1. the reaction Al(N(CH3)2)2(acac)* → Al(N(CH3)2)(acac)* + N(CH3)2* on Al/Ir-terminated IrAl(110), acac: acetylacetonate: rev-vdW-DF2 (remark: this method missed its lab check) activation barrier from the adsorbed reactant 0.73 eV, energy of the transition state relative to the gas-phase reactant -1.92 eV
2. gas-phase reaction Al(NEt2)3 → AlH(NEt2)2 + EtN=CHMe: CCSD(T)//PBE0-D3(BJ) (remark: not checked against measurements) activation enthalpy at 298 K (one step) 158.5 kJ/mol
3. zinc-blende SiC (3C, F-43m) with 3.12% P substitution on the C sublattice (1.5×10²¹ dopants/cm³), neutral dopants on a regular lattice, r2SCAN cell of the dopant-free crystal, SOC off: r2SCAN meta-GGA (remark: not checked against measurements) band velocity relative to the undoped band's (corrected for the array's band folding, at the Fermi surface) 1, spectral weight kept by the unfolded band (at the Fermi surface) 94 %, share of the band on P (at the Fermi surface) 3.2 %, share of the band on the replaced atom before doping (at the Fermi surface) 0.9 %
4. the reaction cyclo[CH2CH2CHCHCH]* → CpH* + H* on Al-terminated RuAl(100): r2SCAN+rVV10//rev-vdW-DF2 (remark: the same calculation in rev-vdW-DF2 missed its lab check) activation barrier from the adsorbed reactant 1.17 eV
5. free pair of neutral nitrogen and tellurium atoms, lowest state found, E(AB) − E(A) − E(B): scalar-relativistic MP2 (remark: not checked against measurements) interaction energy (1.6 Å apart) -1.459 eV, interaction energy (1.8 Å apart) -2.796 eV
6. 4H-SiC, Cl–N complex (ClC–NC), 4H, q = +2, C site (4 × Si at 1.88–1.90 Å): r2SCAN meta-GGA (remark: such values missed their lab check; the frozen core may make Si's shifts 10 to 20% too large) initial-state Si 2p binding-energy shift from the perfect crystal (one atom 1.8 Å from the defect's centre) 0.58 eV, initial-state Si 2p binding-energy shift from the perfect crystal (one atom 2.5 Å from the defect's centre, the 3rd highest in value of 3 sorts there) 0.88 eV, initial-state Si 2p binding-energy shift from the perfect crystal (one atom 2.5 Å from the defect's centre, the 2nd highest in value of 3 sorts there) 0.99 eV, initial-state Si 2p binding-energy shift from the perfect crystal (mean over 2 atoms 2.5 Å from the defect's centre, the highest in value of 3 sorts there) 1.63 eV, initial-state Si 2p binding-energy shift from the perfect crystal (one atom 3.5 Å from the defect's centre) 1.60 eV, initial-state Si 2p binding-energy shift from the perfect crystal (one atom 3.7 Å from the defect's centre) 0.30 eV
7. the reaction AlH(CH2CHCH2)* → Al(CH2CHCH2)* + H* on Al/Co-terminated CoAl(110): r2SCAN+rVV10//rev-vdW-DF2 (remark: this method puts whole depositions too far uphill; the slab's lower magnetic state isn't used) reaction energy (each species adsorbed separately) -0.51 eV
8. α-PbO2-type TiO2 with 1 Ge for Ti in 16 formula units, stress-free, space group C2: HSE06 on r2SCAN+rVV10 geometries (remark: not checked against measurements; the α-PbO2-type cell's phonons weren't tested) theoretical band gap 4.04 eV
9. gaseous SiHF, name: fluorosilylene: ωB97M-V//ωB97X-D3(BJ) vertical ionization energy 9.67 eV, adiabatic ionization energy 9.45 eV, adiabatic electron affinity 0.62 eV
10. (100) surface of Si₀.₅Ge₀.₅ in the 2×1 reconstruction with one F at each end of every dimer, etch step (*Ge)2(*GeF)SiF + H(g) → (*Ge)(*GeF)SiHF + *Ge• (H• breaking the Si-Ge back bond, from the Si side), at a site with one Si that starts bonded to F at 1.59, Ge at 2.38, Ge at 2.38 and Ge at 2.46 Å, whose 2.38 Å bond breaks, 1.22 nm² cell: r2SCAN+rVV10 (remark: its k-points omit Γ, so the gap may be too wide; one random arrangement of the alloy) highest occupied level of the slab (before the step, relative to vacuum) -7.05 eV, lowest unoccupied level of the slab (before the step, relative to vacuum) -5.64 eV
11. AlMe3 adsorbed on fluorinated wurtzite ZnO(0001), with 5.6 bridging F per nm², coverage 0.92 per nm², intact: r2SCAN+rVV10 (remark: the slab has an unscreened polarization field; at best metastable, as a reacted form is lower in r2SCAN+rVV10; a bond of the surface opens) shortest bond from adsorbate C to surface Zn 2.27 Å, shortest bond from adsorbate Al to surface F 1.76 Å, largest change in Al-C bond length on adsorption 0.106 Å
12. otherwise H-terminated Si(110), band of the bend of SiH bonded to three Si (6 modes per cell) at the reacting site before the step SiHCl3(g) → SiHCl2* + Cl* (at two bonded surface atoms (bare Si and bare Si)), computational cell 1.3 nm² in area: r2SCAN+rVV10 (remark: not checked against measurements; this method's intensities are noisy on Si and Ge, and weak ones by twofold or more) infrared intensity (per cell, field normal to the surface) 3.5 km/mol
13. LuCd₂ (space group P6/mmm, hexagonal), at the r2SCAN equilibrium geometry: HSE06 hybrid DFT (remark: the lattice has imaginary phonons at 295 K in one or more functionals) mean Fermi velocity 8.97 ×10⁵ m/s
14. gas-phase dissociative ionization e⁻ + TaCl5(NHMe2) → TaCl5 + HNMe2⁺ + 2 e⁻: r2SCAN-D4//ωB97X-D3(BJ) (remark: not checked against measurements) thermochemical threshold energy at 0 K 9.21 eV
15. amorphous indium gallium zinc oxide with an atomic ratio of In:Ga:Zn = 1:3:6, Ga atom (bonded to 4 O; 3.96 Å from the defect) at an O vacancy holding one H (charge -1; as H on metal; the missing O was bonded to 1 Ga and 3 Zn; nearest metals Zn at 1.4 Å, Zn at 1.4 Å, Zn at 1.6 Å, Zn at 3.4 Å and Zn at 3.4 Å): LAK on r2SCAN geometries (remark: such values missed their lab check; a learned potential made the glass; metals trap two of the electrons, and in HSE06 such forms are almost never as stable as charge +1) quadrupole coupling C_Q of ⁷¹Ga -20.9 MHz
16. elementary step Ni(CH₃CH(CH₃)NCHCHNC(CH₃)CH₃)(ads) → Ni(ads) + CH₃CH(CH₃)NCHCHNC(CH₃)CH₃(ads) on the mixed Ni/Si-terminated NiSi(111) surface: optB88-vdW//rev-vdW-DF2 (remark: this method puts whole depositions too far uphill; the surface itself rearranges) reaction energy (each species adsorbed separately) -0.24 eV